α-molybdenum diboride [P6/mmm, #191], Li_Mo defect, 1 of 18 replaced | GGA-PBEsol | density of electronic states g(E) within roughly 0.4 eV on either side of the Fermi level: 0.458 states/eV per atom
PtAg3HgCu3 [Pmmm] | SevenNet-0 (machine-learned potential) | θD from elastic constants: 194.1 K
triclinic Cd₃Hg₃S₅Se [P1, #1], Ga_Hg defect (site 1 of 3), 1 of 9 replaced | HSE | theoretical largest energy gap near the Fermi level: 1.005 eV | theoretical electronic gap between occupied and empty levels: 0.000 eV
monoclinic KHO [P2₁/c, #14], (010)-oriented surface, film 7.9 angstroms in thickness | GGA-PBEsol | ionization potential: 3.93 eV